Task: estimate the PBEsol result for ordered Mg0.2Zn0.8O (space group R3m, no. 160) (at 10 GPa).
Answer: electron effective mass 0.19 electron masses

Task: estimate the PBEsol result for O5TaV (space group P2/m, no. 10) (at 15 GPa) (remark: doubtful).
Answer: electron effective mass 0.90 electron masses

Task: estimate the PBE result for ordered Sn0.5Si0.5O2 (space group I-4, no. 82).
Answer: electron effective mass 1.35 electron masses

Q: What does PBE give for Cu3NbS2Se2 (space group Cmm2, no. 35) (+1% biaxial strain in the (001) plane, other dimensions held)?
A: The electron effective mass is 1.14 electron masses.

Task: estimate the r²SCAN result for O2SnZn (space group P4mm, no. 99).
Answer: electron effective mass 0.53 electron masses

Task: estimate the PBEsol result for Al2As2In3P3 (space group Cm, no. 8) (+0.75% biaxial strain in the (001) plane).
Answer: electron effective mass 0.08 electron masses

Q: What does PBE give for GeSiSnTe6 (space group Cc, no. 9)?
A: The electron effective mass is 0.49 electron masses.

Q: What does PBE+D3(BJ) give for Ca4I5Sb (space group I4/mmm, no. 139)?
A: The electron effective mass is 0.40 electron masses.

Q: What does PBE+D3(BJ) give for high quartz (silica) (at 10 GPa)?
A: The electron effective mass is 0.53 electron masses.
Experiment gives SiO2 (amorphous) an electron mass of 0.5 m_e (film, tunnelling effective mass, thermally grown thin oxide, Fowler-Nordheim tunnelling).

Task: estimate the revPBE result for O8ScTa2Y (space group C2, no. 5) (remark: doubtful).
Answer: electron effective mass 1.41 electron masses

Task: estimate the PBE result for NbO5V (space group Pmn21, no. 31) (remark: doubtful).
Answer: electron effective mass 1.89 electron masses

Q: What does PBEsol give for Al2HfO6Sr (space group R32, no. 155)?
A: The electron effective mass is 0.64 electron masses.

Q: What does PBE give for LiBiO2 (space group P4mm)?
A: The electron effective mass is 0.59 electron masses.

Q: What does PBE give for lead zirconate (space group Amm2, no. 38) (-1.6% uniaxial strain along [100])?
A: The electron effective mass is 0.36 electron masses.

Q: What does PBEsol give for ordered Cd0.5Mg0.5Te (space group P-4m2, no. 115)?
A: The electron effective mass is 0.12 electron masses.

Task: estimate the PBE+D3(BJ) result for ordered W0.5Mo0.5Se2 (space group P-6m2, no. 187) (-0.8% biaxial strain in the (0001) plane).
Answer: electron effective mass 0.47 electron masses

Task: estimate the optB88-vdW result for niobium pentachloride (space group I4/m, no. 87).
Answer: electron effective mass 1.32 electron masses

Q: What does r²SCAN give for AlGaO6Sc2 (space group Cm, no. 8)?
A: The electron effective mass is 0.54 electron masses.

Q: What does r²SCAN give for Sr2HfTiO6 (space group P4/mmm) (remark: doubtful)?
A: The electron effective mass is 0.71 electron masses.

Q: What does PBEsol give for 24R-silicon carbide (+1% biaxial strain in the (0001) plane)?
A: The electron effective mass is 0.43 electron masses.
As measured, unstrained SiC (alpha, wurtzite, P63mc) has an electron mass of 0.6 m_e (300 K).

Q: What does r²SCAN+rVV10 give for titanium dioxide (space group Fm-3m, no. 225) (on the lattice of ZrO2)?
A: The electron effective mass is 1.06 electron masses.
In experiments on unstrained TiO2 (anatase, I41/amd), the electron mass is 1 m_e (single crystal).

Task: estimate the PBEsol result for yttrium orthoaluminate (space group I4/mcm, no. 140).
Answer: electron effective mass 0.63 electron masses

Q: What does PBEsol give for YSc2In2N5 (space group Immm) (-1% biaxial strain in the (100) plane)?
A: The electron effective mass is 0.62 electron masses.

Q: What does PBE give for ZrHf2N4 (space group Pm)?
A: The electron effective mass is 0.79 electron masses.

Q: What does AM05 give for LaLuNbO8Ta (space group P2, no. 3) (+1% biaxial strain in the (010) plane)?
A: The electron effective mass is 2.80 electron masses.

Task: estimate the PBEsol result for Li2TaNbO6 (space group R3) (at 1.5 GPa) (remark: doubtful).
Answer: electron effective mass 1.23 electron masses

Q: What does rev-vdW-DF2 give for BiBrO4Sc2 (space group P4/mmm, no. 123)?
A: The electron effective mass is 0.87 electron masses.

Task: estimate the optB88-vdW result for MgCdSnGeO6 (space group R3) (+3% biaxial strain in the (0001) plane, other dimensions held).
Answer: electron effective mass 0.21 electron masses

Q: What does PBEsol give for LiAgCl2 (space group R-3m) (-3% uniaxial strain along [0001])?
A: The electron effective mass is 0.37 electron masses.

Q: What does GLLB-SC give for Li2O (space group Fm-3m) (at 1.5 GPa)?
A: The electron effective mass is 0.58 electron masses.

Q: What does WC give for NaLiAl2O4 (space group Pc) (+1% biaxial strain in the (100) plane)?
A: The electron effective mass is 0.44 electron masses.

Task: estimate the r²SCAN+rVV10 result for Se4SnZr (space group I-4, no. 82).
Answer: electron effective mass 0.65 electron masses